Computed values

crystal  symmetry  case  method  remark  mean rate of pure mass-difference scattering of phonons by defects at 1.5 THz [ns⁻¹]  mean rate of pure mass-difference scattering of phonons by defects at 2 THz [ns⁻¹]  mean rate of pure mass-difference scattering of phonons by defects at 3 THz [ns⁻¹]  mean rate of pure mass-difference scattering of phonons by defects at 4 THz [ns⁻¹]  mean rate of pure mass-difference scattering of phonons by defects at 6 THz [ns⁻¹]
beta-Ga2O3  C2/m  Na on Ga's site, octahedral Ga site, neutral, 1e20 defects/cm³  r2SCAN + T-matrix and Boltzmann transport  this method missed its lab check; rough, as an atom is too loosely held to be harmonic  0.17  0.59  2.4  12  43